Relaxed structures from a DFT study of interstitial H near the interface of GeO2 on Ge(001)

They can include metastable forms and reference structures, such as a clean host or a free molecule. Learned potentials proposed many of the starting structures, and made any amorphous part.

A periodic cell (Ge124H7O63, charge +1), relaxed in r2SCAN:
194
Lattice="11.3532 0 0 0 11.3532 0 0.4811 -0.3806 28.5721" pbc="T T T"
H 4.352 9.276 0.042
O 5.01 4.823 0.094
O 5.786 0.566 0.58
O 3.161 2.821 0.815
O 8.572 8.232 0.781
H 11.147 5.426 1.014
Ge 2.016 7.44 1.248
Ge 7.206 1.383 1.281
Ge 9.757 9.477 1.29
Ge 1.963 1.647 1.424
Ge 4.275 4.03 1.495
Ge 10.178 4.353 1.504
Ge 3.853 9.165 1.463
Ge 7.443 7.11 1.635
Ge 0.193 8.4 2.634
Ge 8.608 11.215 2.608
Ge 0.175 2.751 2.741
Ge 2.919 5.636 2.708
Ge 3.048 11.176 2.686
Ge 5.911 2.789 2.814
Ge 5.728 8.356 2.833
Ge 8.738 5.594 2.998
Ge 4.481 1.261 4.139
Ge 10.071 1.262 4.075
Ge 1.517 9.879 4.132
Ge 7.169 9.905 4.113
Ge 1.543 4.202 4.177
Ge 4.367 6.91 4.235
Ge 10.214 7.039 4.237
Ge 7.271 4.163 4.294
Ge 3.014 2.725 5.518
Ge 8.707 8.535 5.484
Ge 8.699 2.674 5.594
Ge 2.951 8.421 5.567
Ge 0.115 11.253 5.58
Ge 5.843 11.263 5.644
Ge 5.758 5.501 5.653
Ge 0.204 5.595 5.678
Ge 7.04 7.257 6.756
Ge 1.585 1.315 6.961
Ge 10.17 4.067 7.005
Ge 4.375 9.841 7.003
Ge 10.072 9.851 7.05
Ge 7.286 1.294 7.055
Ge 4.38 4.088 7.077
Ge 1.616 7 7.073
H 8.1 6.386 7.669
Ge 2.973 -0.094 8.404
Ge 0.158 8.406 8.443
Ge 8.683 -0.101 8.499
Ge 0.222 2.691 8.457
Ge 5.84 2.685 8.456
Ge 3.006 5.556 8.491
Ge 5.789 8.466 8.468
Ge 8.908 5.331 8.666
Ge 1.594 9.827 9.844
Ge 4.396 1.281 9.863
Ge 10.138 1.303 9.897
Ge 1.594 4.124 9.912
Ge 7.22 4.11 9.905
Ge 4.447 6.97 9.892
Ge 10.148 7.001 9.94
Ge 7.258 9.827 9.905
Ge 0.207 -0.139 11.295
Ge 5.783 -0.13 11.299
Ge 3.031 2.704 11.323
Ge 8.721 2.754 11.289
Ge 11.538 5.545 11.337
Ge 5.85 5.554 11.328
Ge 3.028 8.431 11.274
Ge 8.663 8.386 11.327
Ge 7.204 1.369 12.606
Ge 1.634 1.246 12.738
Ge 1.619 7.005 12.677
Ge 10.142 9.799 12.703
Ge 4.43 4.14 12.761
Ge 10.112 4.149 12.775
Ge 7.247 6.961 12.757
Ge 4.39 9.825 12.789
Ge 8.636 -0.053 13.909
Ge 11.58 2.671 14.108
Ge 2.986 5.593 14.117
Ge 5.862 2.714 14.169
Ge 8.692 5.594 14.19
Ge 0.242 8.376 14.152
Ge 5.788 8.359 14.171
Ge 3 -0.125 14.296
Ge 7.326 9.845 15.335
Ge 10.071 1.232 15.389
Ge 1.64 4.108 15.511
Ge 7.271 4.159 15.591
Ge 4.287 7.012 15.648
Ge 10.197 6.953 15.593
Ge 4.533 1.254 15.675
Ge 1.567 9.767 15.751
Ge 9.176 8.932 16.598
Ge 10.896 10.755 16.745
Ge 8.955 2.866 16.8
Ge 3.346 3.026 16.937
Ge 11.37 5.249 16.919
Ge 5.654 5.452 16.911
Ge 6.042 11.117 16.918
O 10.121 4.069 17.326
Ge 2.964 8.395 17.307
O 4.501 4.246 17.54
H 6.933 0.616 17.819
O 6.392 6.443 18.193
O 8.412 8.82 18.203
O 8.46 2.147 18.344
H 0.602 5.613 18.262
O 10.794 0.155 18.361
O 2.52 2.466 18.397
Ge 4.717 9.721 18.41
O 2.104 7.422 18.591
O 3.967 11.091 19.245
O 10.691 7.489 19.343
O 6.74 3.905 19.562
Ge 9.21 8.388 19.697
O 5.523 8.745 19.661
O 1.115 9.739 19.671
Ge 8.247 3.022 19.836
Ge 6.367 7.217 19.77
Ge 0.969 8.002 19.812
Ge 11.082 10.787 19.921
Ge 2.607 2.963 20.072
O 9.635 4.011 20.176
O 3.848 4.167 20.295
O 1.121 3.772 20.46
O 7.971 7.453 20.474
O 9.731 9.836 20.54
Ge 5.508 4.405 20.726
Ge 3.972 0.232 20.911
O 5.641 6.133 20.95
O 11.503 0.733 20.966
O 2.857 1.557 21.07
O 8.045 1.912 21.167
O 5.602 0.701 21.333
Ge 10.959 3.903 21.309
O 1.26 7.595 21.486
O 3.499 10.222 21.879
Ge 6.574 1.914 22.118
O 10.886 5.441 22.086
O 5.884 3.526 22.192
O 10.694 2.756 22.591
O 5.687 8.417 22.572
Ge 11.226 1.098 22.652
Ge 0.426 6.74 22.783
O 10.031 -0.001 23.235
Ge 4.418 9.499 23.169
O 3.406 2.817 23.59
O 10.449 7.578 23.609
O 1.269 0.968 23.7
O 7.707 6.43 23.703
O 6.987 1.525 23.75
Ge 6.116 7.182 23.768
O 1.698 6.257 23.89
H 3.932 3.524 23.986
O 4.674 6.144 23.958
O 3.221 8.63 24.097
O 5.014 10.83 24.14
Ge 3.187 6.942 24.538
Ge 6.551 0.098 24.645
Ge 2.102 2.228 24.582
Ge 9.242 6.74 24.598
O 7.913 10.351 24.634
Ge 9.511 -0.272 24.888
O 1.009 3.557 24.87
O 10.048 5.26 25.09
O 6.024 8.244 25.174
O 10.477 9.791 25.541
H 9.493 0.977 25.742
O 2.804 1.518 26.019
Ge 11.245 4.319 25.954
O 8.737 7.635 26.034
O 6.399 0.681 26.291
O 3.086 6.718 26.276
Ge 7.093 8.026 26.522
O 1.708 10.173 26.477
O 10.385 3.012 26.765
O 11.786 7.728 26.9
Ge 11.521 9.45 26.867
Ge 2.649 0.15 27.071
O 0.853 5.106 27.202
O 6.38 6.624 27.281
Ge 1.723 6.633 27.396
O 6.904 9.46 27.51
O 4.184 10.774 27.493
O 8.126 4.375 27.625
Ge 5.926 10.938 27.551
Ge 9.355 3.235 28.174
Ge 6.945 5.416 28.414
O 10.805 9.923 28.402
O 1.762 0.654 28.497
O 8.587 1.67 28.481

A periodic cell (Ge124H7O63, net moment 1 μB), relaxed in r2SCAN:
194
Lattice="11.3532 0 0 0 11.3532 0 0.4811 -0.3806 28.5721" pbc="T T T"
O 5.051 4.813 0.115
H 4.466 9.301 0.074
O 5.792 0.58 0.571
O 3.179 2.835 0.822
O 8.594 8.241 0.797
H 11.144 5.432 1.01
Ge 2.085 7.444 1.225
Ge 7.215 1.409 1.267
Ge 9.789 9.484 1.295
Ge 1.992 1.653 1.443
Ge 4.298 4.033 1.52
Ge 10.184 4.355 1.514
Ge 3.913 9.172 1.475
Ge 7.472 7.119 1.664
Ge 0.262 8.403 2.587
Ge 8.634 11.246 2.584
Ge 0.195 2.759 2.747
Ge 2.959 5.649 2.735
Ge 3.087 11.176 2.695
Ge 5.928 2.792 2.838
Ge 5.765 8.357 2.871
Ge 8.759 5.601 3.026
Ge 10.088 1.272 4.081
Ge 1.545 9.881 4.131
Ge 7.207 9.943 4.093
Ge 4.501 1.251 4.165
Ge 1.565 4.204 4.189
Ge 10.315 7.048 4.177
Ge 7.277 4.171 4.327
Ge 4.407 6.915 4.284
Ge 8.936 8.701 5.291
Ge 3.01 2.702 5.526
Ge 8.716 2.681 5.605
Ge 2.963 8.419 5.582
Ge 0.149 11.274 5.579
Ge 5.748 5.471 5.713
Ge 0.215 5.592 5.688
Ge 5.874 11.252 5.668
H 7.95 7.662 6.197
Ge 1.575 1.333 6.984
Ge 10.104 4.136 7.028
Ge 4.404 9.812 7.018
Ge 7.293 1.307 7.071
Ge 4.358 4.05 7.083
Ge 1.619 7 7.087
Ge 10.124 9.884 7.051
Ge 7.021 6.78 7.291
Ge 2.977 -0.104 8.405
Ge 0.176 2.727 8.45
Ge 5.841 2.691 8.483
Ge 3.003 5.546 8.502
Ge 8.673 5.503 8.493
Ge 0.144 8.394 8.457
Ge 5.762 8.416 8.532
Ge 8.675 11.237 8.498
Ge 1.583 9.82 9.848
Ge 4.387 1.277 9.868
Ge 10.12 1.304 9.897
Ge 1.565 4.129 9.914
Ge 7.252 4.121 9.901
Ge 4.399 6.968 9.949
Ge 10.067 6.969 9.882
Ge 7.239 9.817 9.918
Ge 0.193 -0.139 11.286
Ge 5.765 -0.135 11.309
Ge 3.008 2.703 11.318
Ge 8.694 2.741 11.294
Ge 5.839 5.531 11.322
Ge 11.48 5.551 11.308
Ge 2.974 8.423 11.312
Ge 8.655 8.377 11.32
Ge 7.185 1.364 12.616
Ge 1.617 1.243 12.735
Ge 1.554 6.993 12.684
Ge 7.227 6.955 12.748
Ge 10.123 9.796 12.697
Ge 4.408 4.137 12.758
Ge 10.09 4.139 12.77
Ge 4.366 9.818 12.797
Ge 8.614 -0.064 13.909
Ge 11.562 2.669 14.105
Ge 2.951 5.588 14.107
Ge 5.836 2.708 14.169
Ge 8.671 5.588 14.185
Ge 5.771 8.351 14.167
Ge 11.556 8.372 14.162
Ge 2.981 -0.126 14.297
Ge 7.308 9.835 15.334
Ge 10.052 1.224 15.383
Ge 1.619 4.102 15.515
Ge 7.248 4.154 15.585
Ge 10.163 6.947 15.604
Ge 4.263 7.003 15.636
Ge 4.511 1.252 15.678
Ge 1.543 9.765 15.747
Ge 9.151 8.929 16.608
Ge 10.874 10.751 16.749
Ge 8.934 2.86 16.788
Ge 3.33 3.028 16.939
Ge 11.346 5.243 16.919
Ge 5.633 5.45 16.905
Ge 6.024 11.114 16.911
O 10.097 4.06 17.329
Ge 2.945 8.39 17.291
O 4.484 4.247 17.552
H 6.911 0.605 17.823
O 6.379 6.44 18.189
O 8.387 8.839 18.22
O 8.444 2.138 18.337
H 0.573 5.602 18.267
O 10.774 0.154 18.369
O 2.506 2.466 18.406
Ge 4.698 9.715 18.396
O 2.086 7.422 18.585
O 3.95 11.085 19.241
O 10.671 7.497 19.346
O 6.736 3.903 19.562
Ge 9.192 8.397 19.704
O 5.502 8.742 19.656
O 1.102 9.742 19.679
Ge 8.242 3.014 19.826
Ge 6.355 7.219 19.761
Ge 0.955 8.004 19.803
Ge 11.069 10.79 19.926
Ge 2.603 2.96 20.077
O 9.632 4 20.173
O 3.843 4.163 20.308
O 1.122 3.771 20.483
O 7.955 7.455 20.477
O 9.722 9.838 20.556
Ge 5.505 4.405 20.725
Ge 3.967 0.227 20.904
O 5.635 6.133 20.946
O 11.496 0.735 20.973
O 2.855 1.553 21.075
O 8.042 1.906 21.161
O 5.597 0.7 21.324
Ge 10.95 3.899 21.312
O 1.254 7.591 21.474
O 3.501 10.219 21.879
Ge 6.571 1.911 22.11
O 10.87 5.443 22.077
O 5.887 3.525 22.19
O 10.685 2.757 22.598
O 5.702 8.422 22.567
Ge 11.227 1.101 22.66
Ge 0.424 6.736 22.771
O 10.036 0.003 23.247
Ge 4.425 9.495 23.164
O 3.419 2.813 23.592
O 10.454 7.581 23.602
O 1.277 0.973 23.699
O 6.985 1.521 23.742
O 7.718 6.428 23.687
Ge 6.127 7.177 23.753
O 4.686 6.135 23.92
O 1.707 6.242 23.859
H 3.948 3.516 23.988
O 3.227 8.615 24.081
O 5.017 10.824 24.137
Ge 3.197 6.922 24.51
Ge 6.552 0.097 24.644
Ge 2.111 2.231 24.585
Ge 9.249 6.738 24.591
O 7.914 10.35 24.627
Ge 9.514 -0.283 24.898
O 1.015 3.559 24.859
O 10.064 5.26 25.067
O 6.026 8.222 25.17
O 10.475 9.771 25.537
H 9.494 0.961 25.762
Ge 11.255 4.323 25.948
O 2.812 1.534 26.027
O 8.736 7.622 26.028
O 3.111 6.678 26.24
O 6.393 0.691 26.283
O 1.698 10.216 26.446
Ge 7.096 8.024 26.523
O 10.388 3.023 26.757
O 0.486 7.733 26.864
Ge 11.538 9.447 26.856
Ge 2.659 0.161 27.078
O 0.863 5.112 27.189
O 6.379 6.648 27.319
Ge 1.763 6.626 27.386
O 6.934 9.484 27.474
O 4.191 10.761 27.471
Ge 5.932 10.945 27.549
O 8.16 4.432 27.615
Ge 9.361 3.262 28.171
O 8.552 1.714 28.444
Ge 6.968 5.435 28.441
O 10.818 9.917 28.386
O 1.788 0.655 28.513

A periodic cell (Ge124H7O63, net moment 1 μB), relaxed in r2SCAN:
194
Lattice="11.3532 0 0 0 11.3532 0 0.4811 -0.3806 28.5721" pbc="T T T"
O 4.983 4.85 0.12
H 4.368 9.288 0.053
O 5.786 0.555 0.581
O 3.182 2.807 0.822
O 8.58 8.227 0.77
H 11.135 5.409 0.994
Ge 7.204 1.37 1.296
Ge 2.054 7.422 1.258
Ge 9.751 9.489 1.276
Ge 1.974 1.653 1.453
Ge 4.27 4.029 1.521
Ge 10.186 4.329 1.51
Ge 3.872 9.164 1.475
Ge 7.448 7.115 1.637
Ge 0.219 8.422 2.595
Ge 8.597 11.195 2.642
Ge 3.061 11.171 2.712
Ge 0.202 2.776 2.795
Ge 5.921 2.79 2.837
Ge 2.896 5.619 2.776
Ge 5.739 8.359 2.853
Ge 8.737 5.577 2.986
Ge 10.084 1.248 4.072
Ge 10.189 7.1 4.147
Ge 1.528 9.869 4.146
Ge 4.477 1.274 4.155
Ge 7.165 9.887 4.161
Ge 7.272 4.168 4.321
Ge 1.463 4.278 4.291
Ge 4.406 6.893 4.256
Ge 2.993 2.755 5.531
Ge 8.669 8.471 5.533
Ge 8.71 2.652 5.587
Ge 2.993 8.418 5.566
Ge 0.118 11.244 5.592
Ge 5.819 5.542 5.715
Ge 5.841 11.267 5.67
Ge 11.244 5.899 5.99
H 10.235 6.83 6.86
Ge 1.597 1.308 6.967
Ge 7.303 7.011 6.998
Ge 4.418 9.809 7.023
Ge 10.09 9.812 7.037
Ge 7.297 1.292 7.065
Ge 10.08 4.04 7.07
Ge 4.416 4.078 7.066
Ge 1.698 7.042 7.122
Ge 2.994 -0.109 8.409
Ge 8.671 5.542 8.429
Ge 5.866 8.398 8.441
Ge 0.208 2.683 8.454
Ge 5.866 2.7 8.478
Ge 3.051 5.54 8.497
Ge 0.193 8.421 8.483
Ge 8.699 11.226 8.493
Ge 4.404 1.29 9.853
Ge 10.129 1.303 9.898
Ge 1.583 4.133 9.895
Ge 7.251 4.18 9.869
Ge 4.466 6.986 9.895
Ge 10.09 6.965 9.853
Ge 7.251 9.818 9.898
Ge 1.595 9.857 9.871
Ge 0.204 -0.116 11.312
Ge 5.785 -0.124 11.291
Ge 3.024 2.714 11.309
Ge 8.705 2.784 11.255
Ge 5.846 5.548 11.326
Ge 11.5 5.561 11.29
Ge 3.029 8.439 11.273
Ge 8.678 8.38 11.3
Ge 7.211 1.386 12.582
Ge 1.599 7.001 12.645
Ge 1.637 1.264 12.741
Ge 7.25 6.967 12.737
Ge 10.139 9.797 12.691
Ge 4.422 4.146 12.754
Ge 10.112 4.152 12.751
Ge 4.397 9.828 12.782
Ge 8.633 -0.045 13.891
Ge 11.578 2.688 14.102
Ge 2.969 5.599 14.1
Ge 0.24 8.375 14.137
Ge 5.86 2.716 14.154
Ge 8.692 5.597 14.171
Ge 5.796 8.363 14.161
Ge 3.004 -0.121 14.287
Ge 7.327 9.857 15.324
Ge 10.071 1.237 15.374
Ge 1.633 4.121 15.511
Ge 7.269 4.163 15.574
Ge 4.283 7.015 15.628
Ge 10.19 6.956 15.58
Ge 4.533 1.26 15.665
Ge 1.565 9.769 15.735
Ge 9.176 8.939 16.584
Ge 10.897 10.761 16.732
Ge 8.953 2.87 16.786
Ge 3.344 3.034 16.926
Ge 11.36 5.258 16.915
Ge 5.649 5.455 16.895
Ge 6.04 11.123 16.91
O 10.114 4.073 17.327
Ge 2.961 8.395 17.289
O 4.5 4.25 17.538
H 6.925 0.612 17.826
O 6.394 6.434 18.188
O 8.409 8.827 18.194
O 8.464 2.144 18.334
H 0.584 5.62 18.263
O 10.804 0.16 18.354
O 2.526 2.467 18.394
Ge 4.713 9.718 18.392
O 2.105 7.427 18.587
O 3.963 11.085 19.241
O 10.688 7.496 19.345
O 6.741 3.897 19.557
O 5.516 8.742 19.65
Ge 9.206 8.397 19.686
O 1.117 9.742 19.679
Ge 8.249 3.015 19.824
Ge 6.367 7.218 19.756
Ge 0.97 8.004 19.804
Ge 11.082 10.792 19.912
Ge 2.613 2.963 20.065
O 9.634 4.008 20.174
O 3.849 4.17 20.301
O 1.127 3.769 20.464
O 7.968 7.462 20.466
O 9.728 9.846 20.53
Ge 5.513 4.404 20.72
Ge 3.974 0.228 20.903
O 5.651 6.131 20.945
O 11.504 0.736 20.964
O 2.867 1.559 21.068
O 8.048 1.907 21.16
O 5.605 0.694 21.33
Ge 10.961 3.899 21.303
O 1.26 7.592 21.478
O 3.498 10.225 21.882
Ge 6.578 1.909 22.111
O 10.886 5.437 22.08
O 5.887 3.521 22.186
Ge 11.227 1.098 22.65
O 10.694 2.756 22.588
O 5.685 8.416 22.567
Ge 0.427 6.738 22.774
O 10.028 0.003 23.23
Ge 4.419 9.499 23.168
O 3.399 2.821 23.6
O 10.447 7.573 23.598
O 1.268 0.97 23.7
O 6.989 1.52 23.745
O 7.706 6.428 23.693
Ge 6.115 7.179 23.76
O 4.671 6.143 23.948
O 1.7 6.255 23.879
H 3.918 3.533 23.993
O 3.222 8.629 24.095
O 5.02 10.828 24.136
Ge 3.185 6.939 24.536
Ge 6.558 0.094 24.645
Ge 2.093 2.23 24.591
Ge 9.24 6.738 24.592
O 7.919 10.345 24.626
Ge 9.521 -0.285 24.886
O 0.994 3.554 24.872
O 10.044 5.26 25.087
O 6.025 8.24 25.166
O 10.499 9.775 25.512
H 9.505 0.957 25.751
O 2.794 1.526 26.03
Ge 11.234 4.318 25.963
O 8.737 7.64 26.021
O 6.407 0.675 26.29
O 3.087 6.708 26.268
Ge 7.091 8.016 26.519
O 1.701 10.191 26.479
O 10.367 3.014 26.766
O 11.804 7.734 26.91
Ge 11.52 9.45 26.864
Ge 2.648 0.158 27.088
O 0.852 5.11 27.197
O 6.385 6.603 27.258
Ge 1.736 6.63 27.411
O 6.907 9.455 27.498
O 4.188 10.771 27.472
O 8.101 4.347 27.649
Ge 5.929 10.933 27.553
Ge 9.347 3.22 28.192
Ge 6.935 5.417 28.429
O 10.763 9.939 28.371
O 1.773 0.655 28.52
O 8.582 1.65 28.486

A periodic cell (Ge124H7O63, net moment 1 μB), relaxed in r2SCAN:
194
Lattice="11.3532 0 0 0 11.3532 0 0.4811 -0.3806 28.5721" pbc="T T T"
O 5.047 4.762 0.075
H 4.352 9.273 0.055
O 5.781 0.562 0.583
O 3.168 2.802 0.813
O 8.568 8.205 0.776
H 11.144 5.414 1.02
Ge 7.204 1.374 1.296
Ge 2.021 7.432 1.266
Ge 9.749 9.454 1.291
Ge 1.969 1.635 1.439
Ge 4.291 4.007 1.49
Ge 10.182 4.342 1.528
Ge 3.861 9.157 1.48
Ge 7.444 7.096 1.66
Ge 8.601 11.189 2.619
Ge 2.949 5.626 2.71
Ge 0.182 8.376 2.652
Ge 3.05 11.162 2.711
Ge 0.186 2.74 2.76
Ge 5.913 2.776 2.843
Ge 5.733 8.355 2.86
Ge 8.741 5.579 3.027
Ge 10.072 1.234 4.068
Ge 1.514 9.858 4.144
Ge 7.191 9.876 4.147
Ge 4.488 1.239 4.16
Ge 1.576 4.196 4.172
Ge 7.262 4.155 4.325
Ge 4.385 6.892 4.254
Ge 10.209 7.031 4.27
Ge 3.021 2.714 5.536
Ge 8.706 2.637 5.594
Ge 2.953 8.399 5.585
Ge 8.657 8.46 5.56
Ge 0.105 11.233 5.596
Ge 5.78 5.526 5.709
Ge 0.212 5.562 5.684
Ge 5.854 11.24 5.668
Ge 1.579 1.304 6.965
Ge 10.152 4.041 6.986
Ge 7.187 7.064 6.968
Ge 4.391 9.81 7.016
Ge 7.268 1.302 7.073
Ge 4.401 4.069 7.082
H 9.936 6.801 7.12
Ge 1.602 6.992 7.085
Ge 10.065 9.823 7.051
Ge 8.986 5.875 8.107
Ge 3.003 -0.08 8.405
Ge 8.68 -0.11 8.503
Ge 0.196 2.682 8.454
Ge 5.907 2.762 8.519
Ge 3.016 5.552 8.493
Ge 0.172 8.426 8.49
Ge 5.804 8.413 8.464
Ge 7.414 4.342 9.698
Ge 4.422 1.321 9.838
Ge 1.613 9.856 9.84
Ge 10.115 1.312 9.902
Ge 1.572 4.132 9.894
Ge 4.446 6.968 9.911
Ge 10.114 7.019 9.935
Ge 7.237 9.819 9.897
Ge 8.676 2.833 11.207
Ge 0.201 -0.125 11.296
Ge 5.782 -0.109 11.293
Ge 3.025 2.719 11.314
Ge 5.89 5.505 11.268
Ge 11.503 5.558 11.323
Ge 3.02 8.44 11.282
Ge 8.65 8.396 11.344
Ge 7.221 1.411 12.557
Ge 1.631 1.258 12.728
Ge 10.094 4.14 12.745
Ge 4.437 4.163 12.732
Ge 1.599 7.007 12.66
Ge 7.212 6.957 12.732
Ge 10.135 9.812 12.7
Ge 4.39 9.838 12.778
Ge 8.631 -0.02 13.897
Ge 5.862 2.722 14.146
Ge 11.573 2.687 14.102
Ge 2.982 5.602 14.106
Ge 8.679 5.6 14.167
Ge 5.785 8.369 14.168
Ge 11.585 8.381 14.15
Ge 2.996 -0.115 14.292
Ge 7.317 9.87 15.319
Ge 10.069 1.249 15.383
Ge 1.628 4.126 15.503
Ge 7.263 4.166 15.573
Ge 4.276 7.025 15.638
Ge 10.171 6.961 15.576
Ge 4.532 1.271 15.656
Ge 1.559 9.776 15.742
Ge 9.162 8.946 16.589
Ge 10.886 10.767 16.741
Ge 8.953 2.884 16.801
Ge 6.033 -0.219 16.912
Ge 3.341 3.042 16.928
Ge 11.354 5.269 16.911
Ge 5.647 5.461 16.902
O 10.116 4.082 17.345
Ge 2.954 8.401 17.304
O 4.489 4.265 17.545
H 6.918 0.626 17.826
H 0.592 5.644 18.249
O 6.404 6.43 18.193
O 8.404 8.827 18.201
O 8.462 2.153 18.345
O 10.789 0.163 18.363
O 2.538 2.455 18.394
Ge 4.712 9.724 18.398
O 2.104 7.439 18.609
O 3.961 11.086 19.251
O 10.687 7.504 19.355
O 6.719 3.886 19.561
Ge 9.201 8.397 19.694
O 5.517 8.743 19.651
O 1.107 9.756 19.691
Ge 8.235 3.018 19.837
Ge 6.364 7.217 19.76
Ge 0.966 8.018 19.823
Ge 11.067 10.799 19.923
Ge 2.6 2.954 20.066
O 9.607 4.023 20.197
O 3.828 4.165 20.319
O 1.097 3.746 20.43
O 7.964 7.458 20.473
O 9.715 9.848 20.54
Ge 5.496 4.404 20.725
Ge 3.965 0.226 20.914
O 5.635 6.132 20.94
O 11.479 0.747 20.971
O 2.845 1.55 21.072
O 8.036 1.908 21.17
O 5.591 0.704 21.34
Ge 10.953 3.904 21.304
O 1.258 7.616 21.499
O 3.499 10.216 21.888
Ge 6.566 1.916 22.123
O 10.903 5.45 22.063
O 5.88 3.53 22.195
O 10.698 2.771 22.6
O 5.692 8.411 22.583
Ge 11.22 1.109 22.66
Ge 0.433 6.742 22.787
O 10.021 0.018 23.247
Ge 4.42 9.492 23.176
O 3.408 2.807 23.599
O 10.451 7.568 23.616
O 1.268 0.968 23.7
O 7.713 6.424 23.709
O 6.975 1.526 23.756
Ge 6.123 7.177 23.78
O 1.71 6.247 23.882
H 3.93 3.519 23.99
O 4.68 6.139 23.961
O 3.226 8.621 24.106
O 5.015 10.825 24.142
Ge 3.192 6.931 24.547
Ge 2.103 2.22 24.593
Ge 9.248 6.729 24.61
O 7.913 10.348 24.627
Ge 6.55 0.094 24.651
Ge 9.51 -0.278 24.9
O 1.014 3.55 24.882
O 10.06 5.247 25.082
O 6.032 8.234 25.188
O 10.482 9.781 25.53
H 9.486 0.962 25.768
O 2.806 1.505 26.024
Ge 11.246 4.308 25.969
O 8.743 7.626 26.041
O 6.404 0.672 26.297
O 3.091 6.694 26.279
Ge 7.098 8.01 26.542
O 1.701 10.174 26.466
O 10.389 2.999 26.775
O 11.804 7.716 26.863
Ge 11.522 9.434 26.862
Ge 2.654 0.135 27.078
O 0.854 5.101 27.209
O 6.387 6.607 27.295
Ge 1.73 6.627 27.411
O 6.92 9.456 27.511
O 4.192 10.748 27.466
O 8.162 4.391 27.625
Ge 5.931 10.927 27.559
Ge 9.363 3.23 28.194
Ge 6.959 5.398 28.432
O 10.799 9.894 28.393
O 1.775 0.629 28.508
O 8.568 1.674 28.486
